Within PET-MAD-S 1.6+D3(BJ) (machine-learned potential), InGa5N6 (P31m) is found to have an energy of mixing from InN and GaN in the P63mc structure of 16.39 meV/atom.